DFT results

crystal & symmetry & functional & remark & result & experimental value \\
\hline
lithium sulfate & #121 & PBEsol & - & density 2.26 g/cm³ & Li2SO4 (monoclinic, P21/c): density 2.21 g/cm³ (298 K) \\
Pd$_5$La & #191 & PBEsol & - & density 10.35 g/cm³; states at Fermi level 0.98 per eV per atom & - \\
cubic perovskite lead metagermanate & - & PBE & - & net magnetic moment 0.00 μB per atom & - \\
GdSbBr$_6$ & #146 & r2SCAN+rVV10 & the magnetic order is undecided & largest atomic moment 6.97 μB; magnetisation 0.30 T; lead of parallel spins over the best other order 0.0 meV per magnetic atom & - \\